DFT results

compound  space group  system  observed  method  remark  result
tetragonal Al3Co2Ni  P4/mmm, No. 123  (110) surface, 8.0 Å thick layer  -  r2SCAN  -  average distance from each atom to its closest neighbor 2.409 Å; slab thickness between the outermost nuclei 6.220 Å; shortest nearest-neighbor distance 2.357 Å
ZnCdHg2S3Se  Pm  -  -  HSE06  -  formation energy per atom -0.53 eV/atom
NbAsSe5  -  Mo substituting for Nb in a sheet, 1 in 4  -  r2SCAN  -  workfunction 4.76 eV
monoclinic GeHfO8Sn2  Cm, No. 8  neutral antisite Hf on the Sn sublattice (Hf_Sn) (site 1 of 2), 36-atom cell, chemical potentials of the pure elements  -  r2SCAN  -  defect formation energy -5.62 eV
tetragonal AgSb5Sn4  I4/mmm, No. 139  -  -  HSEsol  -  near-Fermi-level density of states (DOS, window half-width ≈ 0.4 eV) 0.401 states/eV per atom
tetragonal AuBaSiZn2  I4mm, No. 107  -  -  optB88-vdW  -  near-Fermi-level density of states (DOS, window half-width ≈ 0.4 eV) 0.376 states/eV per atom
tetragonal Ni2PtTi2  P4/mbm, No. 127  (100) surface, 6.7 Å thick layer  -  HSE06  doubtful: it includes the strain energy of another functional's geometry  E_surf 2.43 J m-2
tetragonal Ru2SiW  P4/mmm, No. 123  (110) surface, 4.0 Å thick layer  -  HSEsol+SOC  -  theoretical electronic band gap 0.00 eV
Hf4Co2SnSb  P-1  -  -  HSEsol  -  theoretical electronic band gap 0.00 eV
CdI2-type silicon disulfide  P-3m1, No. 164  Re incorporated on the Si sublattice (Re_Si), 1/24 substitution  -  r²SCANh  -  theoretical largest Eg near the Fermi energy 1.453 eV; theoretical energy separation between the highest filled and lowest empty states 1.453 eV; total spin magnetic moment of the cell 3 μB; largest atomic spin magnetic moment 2.287 μB
rhombohedral Pd3RhTe6  R3, No. 146  Br incorporated on the Te sublattice (Br_Te) (site 2 of 2), 1/18 substitution  -  HSE06  -  near-Fermi-level density of states (DOS, window half-width ≈ 0.4 eV) 0.411 states/eV per atom
CaBiBS4  C2/m  -  -  PET-OMat-S+D3(BJ) (machine-learned potential)  -  cell volume per atom 22.0 A^3/atom
Zr3Ir2PdAl3  P-62m  (10-10) surface, 12.3 Å film  -  HISS  -  theoretical electronic band gap 0.00 eV
ScIn2CrO6  R3  -  -  PBEsol  -  theoretical largest Eg near the Fermi energy 0.685 eV; theoretical energy separation between the highest filled and lowest empty states 0.685 eV
AuGa  P63/mmc  (11-20) surface, 9.6 Å film  -  vdW-DF3-opt1  -  near-Fermi-level density of states (DOS, window half-width ≈ 0.2 eV) 0.434 states/eV per atom
NpFe2Ge2  I4/mmm  -  -  TM  -  near-Fermi-level density of states (DOS, window half-width ≈ 0.2 eV) 1.557 states/eV per atom; near-EF spin polarization 59.46 %; largest atomic spin magnetic moment 3.472 μB
monoclinic Al7Fe5La  C2, No. 5  Pb incorporated on the Al sublattice (Pb_Al) (next to 7 Al, 6 Fe and 1 La), 1/14 substitution  -  PBEsol  -  unit cell dimension a 10.11 Å; length of lattice vector b 8.723 Å; c-axis lattice parameter 5.024 Å; average distance from the dopant site to its 14 nearest neighbors 2.914 Å; ΔV/V (per-atom volumes) 2.700 %
tetragonal Ni2VZn  P4/mmm, No. 123  -  -  PBEsol  -  formation energy per atom -0.25 eV/atom
low cristobalite (silicon dioxide)  -  (001) surface, 7.0 Å thick layer  SiO2 (amorphous): mean surface energy 0.26 J/m² (siloxane (Si-O-Si) surface)  BKS (force field)  -  E_surf 3.12 J m-2
trigonal CInNZr3  P-3m1, No. 164  neutral Zr monovacancy (V_Zr) (next to 3 C), 36-atom cell, chemical potentials of the pure elements  -  r2SCAN  -  defect formation energy 5.31 eV
tetragonal GaRh4Sc2Zn  P4/mmm, No. 123  neutral antisite Zn on the Rh sublattice (Zn_Rh), 32 atoms/cell  -  HSE06  -  near-Fermi-level density of states (DOS, window half-width ≈ 0.4 eV) 0.205 states/eV per atom
tetragonal Ir3MgNb2  P4/mmm, No. 123  -  -  PET-OMAD-S (machine-learned potential)  -  stiffness matrix element C44 104.0 GPa; VRH Poisson's ratio 0.332; isotropic aggregate VP 4.620 km/s; S-wave velocity of the polycrystalline material 2.318 km/s; Debye temperature from elastic constants 311.3 K
orthorhombic Na3O4Pu  Fmmm, No. 69  -  -  SCAN+rVV10  -  largest atomic spin magnetic moment 3.323 μB
triclinic Al3Ga3In2Sb8  P1, No. 1  Sn incorporated on the Sb sublattice (Sn_Sb) (site 6 of 8), 1/16 substitution  -  r²SCAN+D3(BJ)  doubtful: it includes the strain energy of another functional's geometry  energy of substitution 0.75 eV